First-principles data

Compound	Space group	Method	Result
Fe1 Mo1 Pt4	C2/m	DFT (r2SCAN)	resistivity times mean free path along worst axis 39.0 ×10⁻¹⁶ Ω m²
Sr6GaSi2	Immm	DFT (r2SCAN)	resistivity times mean free path along worst axis 111 ×10⁻¹⁶ Ω m²; spin polarisation of current -37 %
Al1 Si1 Zr2	Pmmn	DFT (r2SCAN)	resistivity times mean free path along worst axis 29.5 ×10⁻¹⁶ Ω m²
ScRh4ZnGa2	P4/mmm	DFT (r2SCAN)	resistivity times mean free path along worst axis 25.0 ×10⁻¹⁶ Ω m²
La3Fe13B2	P6/mmm	DFT (r2SCAN)	resistivity times mean free path along worst axis 22.2 ×10⁻¹⁶ Ω m²; spin polarisation of current 48 %
Al1 Ca1 Cu2 Si1	Imm2	DFT (r2SCAN)	resistivity times mean free path along worst axis 14.4 ×10⁻¹⁶ Ω m²
Ca3 Mg7 Pd4	C2/m	DFT (r2SCAN)	resistivity times mean free path along worst axis 20.9 ×10⁻¹⁶ Ω m²
Al7 Ba3 Cu2	R-3m	DFT (r2SCAN)	resistivity times mean free path along worst axis 17.7 ×10⁻¹⁶ Ω m²
Au1 Zn2	I4/mmm	DFT (r2SCAN)	resistivity times mean free path along worst axis 9.35 ×10⁻¹⁶ Ω m²
Al5 Hf4 Ni2	P2/m	DFT (r2SCAN)	resistivity times mean free path along worst axis 29.8 ×10⁻¹⁶ Ω m²
Ti2TaMo	Immm	DFT (r2SCAN)	resistivity times mean free path along worst axis 14.4 ×10⁻¹⁶ Ω m²
Ca1 Ge1 Sc1	P4/nmm	DFT (r2SCAN)	resistivity times mean free path along worst axis 206 ×10⁻¹⁶ Ω m²; spin polarisation of current 100 %